Computed values

TiReSi (P-62m) was studied in r2SCAN, where its electronic density of states near the Fermi level (within about 0.2 eV) equals 0.223 states/eV per atom.
Within optB88-vdW, the HfPtSi2 (0 1 0) surface (Pmc2_1) (film thickness 20.4 Å) is found to have an electronic density of states near the Fermi level (within about 0.2 eV) of 0.547 states/eV per atom.
the ZnSnPAs (11-20) surface (R3m) (film thickness 6.2 Å) was studied in PBE (remark: doubtful), where its electronic density of states near the Fermi level (within about 0.2 eV) equals 0.279 states/eV per atom.
rhombohedral Sb (R-3m) was studied in LDA (remark: doubtful), where its electronic density of states near the Fermi level (within about 0.2 eV) equals 0.090 states/eV per atom.
Within PBEsol, the C14 SrMg2 (10-10) surface (film thickness 16.7 Å) is found to have an electronic density of states near the Fermi level (within about 0.2 eV) of 0.837 states/eV per atom.
Within PBEsol, L12 MnNi3 (Pm-3m) is found to have an electronic density of states near the Fermi level (within about 0.2 eV) of 1.063 states/eV per atom, a spin polarisation of the electronic states near the Fermi level of 8.38 % and a maximum local spin moment of 2.992 μ_B. Experiment gives MnNi3 (Pm-3m) an ordered moment of 3.18 μB (for Mn, ordered alloy, average Mn moment).
The (11-20) surface of Y2ClF (R3m) (3.7 Å film) was studied in PBE, where its electronic density of states near the Fermi level (within about 0.2 eV) equals 1.025 states/eV per atom.
The (11-20) surface of Cu2GaAl2 (P3m1) (4.1 Å film) was studied in rev-vdW-DF2 (remark: doubtful), where its electronic density of states near the Fermi level (within about 0.2 eV) equals 0.330 states/eV per atom.
The (100) surface of CaN2 (I4/mmm) (7.1 Å film) was studied in PBEsol, where its electronic density of states near the Fermi level (within about 0.2 eV) equals 0.463 states/eV per atom.
Si2CGe (R3m) was studied in vdW-DF-cx, where its electronic density of states near the Fermi level (within about 0.2 eV) equals 0.239 states/eV per atom and its average band velocity magnitude at EF equals 8.233 10⁵ m/s.
Within PBEsol, a (010) film of NaO2 (about 8 Å thick, with C for the outermost O) is found to have an electronic density of states near the Fermi level (within about 0.2 eV) of 0.357 states/eV per atom.
Within LDA, the CaFeCoP2 (1 0 0) surface (I-4m2) (film thickness 7.6 Å) (remark: doubtful) is found to have an electronic density of states near the Fermi level (within about 0.2 eV) of 0.882 states/eV per atom.
Within r2SCAN, the NaCl-type lanthanum arsenide (1 1 0) surface (film thickness 19.7 Å) is found to have an electronic density of states near the Fermi level (within about 0.2 eV) of 0.132 states/eV per atom.
Within PBE, the HfNi2Si2 (1 0 0) surface (I4/mmm) (film thickness 5.6 Å) is found to have an electronic density of states near the Fermi level (within about 0.2 eV) of 0.763 states/eV per atom.
Within PBEsol, the TaWN2 (11-20) surface (P3m1) (film thickness 9.1 Å) is found to have an electronic density of states near the Fermi level (within about 0.2 eV) of 0.429 states/eV per atom.
the Zr2NC (11-20) surface (R-3m) (film thickness 6.5 Å) was studied in PW91, where its electronic density of states near the Fermi level (within about 0.2 eV) equals 0.520 states/eV per atom.
Within r2SCAN, a thin (010)-oriented layer of ordered Cs0.5Rb0.5 (slab thickness of about 13 Å, indexed in the ordered cell, Cs atoms nearest the surface replaced with Ba) is found to have an electronic density of states near the Fermi level (within about 0.2 eV) of 1.490 states/eV per atom.
rock salt tantalum carbide was studied in PBEsol, where its electronic density of states near the Fermi level (within about 0.2 eV) equals 0.308 states/eV per atom and its average band velocity magnitude at EF equals 9.623 10⁵ m/s.
B2 cobalt aluminide (Pm-3m) was studied in PBE, where its electronic density of states near the Fermi level (within about 0.2 eV) equals 0.411 states/eV per atom.
Within PBEsol, the Nb4CN2 (1 0 0) surface (I-4m2) (film thickness 6.6 Å) is found to have an electronic density of states near the Fermi level (within about 0.2 eV) of 0.530 states/eV per atom.
A (0 0 1) slab of MoP4 (molybdenum tetraphosphide) (C2/c) (film thickness 11.0 Å) was studied in LDA, where its electronic density of states near the Fermi level (within about 0.2 eV) equals 0.317 states/eV per atom.
MoGeSi (I4mm) was studied in BLYP, where its electronic density of states near the Fermi level (within about 0.2 eV) equals 0.123 states/eV per atom.
Within PBE, the VNbC2 (11-20) surface (P-6m2) (film thickness 8.8 Å) is found to have an electronic density of states near the Fermi level (within about 0.2 eV) of 0.631 states/eV per atom.
Within WC, the CsCl-type RhIn (1 1 0) surface (Pm-3m) (film thickness 9.0 Å) is found to have an electronic density of states near the Fermi level (within about 0.2 eV) of 0.502 states/eV per atom.
Within PBEsol, the (100) surface of TiNbCu2 (P2/m) (14.4 Å film) is found to have an electronic density of states near the Fermi level (within about 0.2 eV) of 0.978 states/eV per atom.
the TiPtSi2 (1 0 0) surface (Pmn2_1) (film thickness 8.1 Å) was studied in PBE, where its electronic density of states near the Fermi level (within about 0.2 eV) equals 0.500 states/eV per atom.
Within r2SCAN, a freestanding sheet of 1T-titanium diselenide (4L) is found to have an electronic density of states near the Fermi level (within about 0.2 eV) of 0.235 states/eV per atom.
Within vdW-DF-cx, the (100) surface of Co2ZrSi2 (I4/mmm) (5.6 Å film) is found to have an electronic density of states near the Fermi level (within about 0.2 eV) of 1.003 states/eV per atom.
Within PBEsol+D3, ordered Ge0.5SiSn0.5C (Cm) is found to have an electronic density of states near the Fermi level (within about 0.2 eV) of 0.110 states/eV per atom.
A thin (001)-oriented layer of CaSi (calcium monosilicide) (about 10 Å thick, with barium in place of the outermost calcium) was studied in PBE (remark: doubtful), where its electronic density of states near the Fermi level (within about 0.2 eV) equals 0.356 states/eV per atom.
Within LDA, the GaAl2 (1 0 0) surface (C2/m) (film thickness 14.0 Å) (remark: doubtful) is found to have an electronic density of states near the Fermi level (within about 0.2 eV) of 0.359 states/eV per atom.
Within LDA, rutile VO2 (P42/mnm) is found to have an electronic density of states near the Fermi level (within about 0.2 eV) of 0.538 states/eV per atom, a spin polarisation of the electronic states near the Fermi level of 88.39 % and a maximum local spin moment of 1.132 μ_B.